Ga migration by the interstitial mechanism in θ-Al2O3 (C2/m) (path: the lowest for long-range travel along one line, charge +1) was studied in r²SCAN (remark: not checked against measurements), where its migration barrier equals 0.58 eV. a pair of neutral Rb and Cd atoms in vacuum (lowest-energy electronic state found) was studied in scalar-relativistic r2SCAN, where its energy separation of the two lowest-lying electronic configurations found at an internuclear distance of 0.9 Å equals 0.91 eV, its energy separation of the two lowest-lying electronic configurations found at an internuclear distance of 1.3 Å equals 0.97 eV, its energy separation of the two lowest-lying electronic configurations found at an internuclear distance of 1.4 Å equals 0.86 eV, its energy separation of the two lowest-lying electronic configurations found at an internuclear distance of 1.5 Å equals 0.74 eV, its energy separation of the two lowest-lying electronic configurations found at an internuclear distance of 1.6 Å equals 0.63 eV and its energy separation of the two lowest-lying electronic configurations found at an internuclear distance of 1.8 Å equals 0.44 eV.